{"compound": "LiCu3Hf2O6", "space_group": "C2/m, No. 12", "method": "r²SCAN+U", "E_f [eV/atom]": -2.40}